Simulation summary

| Compound | Symmetry | Functional | Result |
|---|---|---|---|
| Ir2RhLa6N | R3 | r²SCAN | unscreened plasma energy of free electrons 0.86 eV; least unscreened plasma energy over polarisations 0.73 eV; lowest plasmon 10.96 eV; sunlight absorbed by an opaque piece 51 %; daylight through a 10 nm film 30 %; width of hyperbolic range 0.00 eV |
| CrCl2 | P21/c | r2SCAN+U | net magnetic moment 0.00 μB per atom |
| AlBS3 | Cmc21 | r2SCAN+rVV10 | quadrupole coupling size (B) 0.398 MHz; highest NQR line (B) 0.207 MHz |
| PuTh2Na3N6 | C2/m | r²SCAN | electron mass (at 4° from [101]) 1.9 m_e; electron mass (along b) 2.3 m_e; electron mass (at 6° from [10−1]) 4.6 m_e |
| BiAuPd | I4mm | r²SCAN | electrons per atom (filled shells, Pd 4d) 9.4; band centre from the Fermi level (filled shells, Pd 4d) -2.68 eV; electrons per atom (filled shells, Au 5d) 9.7; band centre from the Fermi level (filled shells, Au 5d) -4.62 eV; electrons per atom (filled shells, Bi 6s) 1.9; band centre from the Fermi level (filled shells, Bi 6s) -11.06 eV |
| Ni9Mn2Ta | P4/mmm | r²SCAN | volume 11.5 Å³ per atom |
| Pt3AuAs8 | R-3 | r²SCAN | interband ε2 (0.5 eV) 10; interband ε2 (0.75 eV) 4.9; interband ε2 (1 eV) 8.4; interband ε2 (1.25 eV) 11; interband ε2 (1.5 eV) 18; interband ε2 (2 eV) 24 |
| SnAgLaSe3 | P21/m | r2SCAN+rVV10 | energy above hull 82 meV/atom; cohesive energy 4.28 eV/atom; density 6.23 g/cm³; formation energy with spin-orbit coupling -1.114 eV/atom |